## As4Te4(140) surface in P21/c, no. 14
DFT (r2SCAN) results
surface energy σ: 0.08 J m⁻²